{"compound": "Ge(111) capped by a monolayer of Br, one on each topmost Ge", "system": "etch step (*Ge)3GeBr + H2O(g) → (*Ge)2GeBr(OH) + *GeH (H2O breaking the Ge-Ge back bond), 1.25 nm² cell", "method": "r²SCAN+rVV10", "length of the new Ge-O bond in the product [Å]": 1.79, "length of the new Ge-H bond in the product [Å]": 1.56}